## MgZrRuRh (space group P-42m, #111)
AM05 results
remark: doubtful: it includes the strain energy of another functional's geometry
energy relative to the F-43m order: 12.31 meV/atom

## LiZrCoPb (space group P4/nmm, #129)
HSE12 results
remark: doubtful: it includes the strain energy of another functional's geometry
energy relative to the F-43m order: 182.9 meV/atom

## PdAgZnAl (space group P4/nmm, #129)
r2SCAN meta-GGA results
remark: doubtful
energy relative to the F-43m order: -15.58 meV/atom

## ScNbMnFe (space group P4/nmm, #129)
TM results
remark: doubtful: it includes the strain energy of another functional's geometry
energy relative to the F-43m order: -32.94 meV/atom